Simulation summary

Q: What does DFT (PBE) give for a two-dimensional (2D) nanosheet of TiPt2Te2Se4?
A: The electron band mass is 0.66 m_0.